formula	symmetry	method	remark	formation energy [eV per atom]
Mo2GaC	#160	r²SCAN+rVV10	-	-0.16
Na2CdPbS2Se2	#42	PET-OMAD-S (machine-learned potential)	-	-0.58
CdMn4Se4Te	#8	DFT (r2SCAN)	not the ground state; doubtful: it includes the strain energy of another functional's geometry	-0.79
Ga3BP3Sb	#38	hybrid DFT (HSE06)	-	-0.28
MgScIrCu	#216	DFT-LDA	-	-0.49
Zn3InO4	#121	DFT (PBEsol)	-	-1.35
Sc2AuZn	#123	DFT (r2SCAN)	-	-0.67
Ba2Sc2AsP	Imma	r²SCAN+SOC	-	-1.11
Ni2AgCuIn2	#156	DFT (PBEsol)	-	0.01
1T-Li2NiO2	-	RPA@r²SCAN	-	-1.67
MgHg4STe4	#44	MS2	doubtful: it includes the strain energy of another functional's geometry	-0.35
NaLiRaSnSe4	#82	DFT (PBEsol)	-	-1.13
Hf2H4SeS3	Cm	rVV10	-	-0.94
CsAuZnTe2	Cmme	MS2	doubtful: it includes the strain energy of another functional's geometry	-0.56
CuBO2	#15	r²SCAN+rVV10	-	-1.66
MnCo4Al2In	#47	SevenNet-l3i5 (machine-learned potential)	-	-0.24
Zr2AuZn	#25	DFT (r2SCAN)	-	-0.38
V3Zn4	#191	r²SCAN+SOC	-	0.16
V4Mn2Ir5Ru	#139	PET-OMat-S (machine-learned potential)	-	-0.26
BaCaSiS4	#11	PET-MAD-S 1.6 (machine-learned potential)	-	-1.86
Y3Li2Ag	#123	hybrid DFT (HSE06)	-	-0.05
ordered GeS1.5Se0.5	#8	DFT-LDA	-	-0.30
CsY2TlS4	#187	MACE-MPA-0 (machine-learned potential)	-	-1.67
PdRu7Si4	#121	DFT (r2SCAN)	-	-0.20